Computed values

1. Fe1 Mn1 S1 Se1, free-standing 2D crystal, uniaxially strained in-plane by -2.4%, normal to a shortest lattice vector: SevenNet-0 (machine-learned potential) strain energy per atom 1.805 meV per atom, uniaxial stress as force per unit width (positive for tension) -0.821 N/m
2. Mo1 O4 Ta1 (space group P-42₁m): PET-OMat-S (machine-learned potential) (remark: doubtful: it relaxed to a cell whose proportions differ from the given one's by over 8%) volume 12.4 Å³/atom
3. KLaSn2O6 (space group I-42m), -2.25% biaxial strain in the (001) plane, other dimensions held: PBEsol strain energy per atom 16.39 meV per atom, avg. in-plane stress (+ = tension) -8.886 GPa
4. ScTaO4 (space group Cmc21), +2.4% uniaxial strain along [100]: MACE-MPA-0+D3(BJ) (machine-learned potential) volume 12.8 Å³/atom